DFT results

| Formula | Symmetry | Theory | Enthalpy of formation [eV/atom] |
|---|---|---|---|
| Pd-Sn-Bi compound Pd2SnBi2 | #11 | r2SCAN+rVV10 | -0.33 |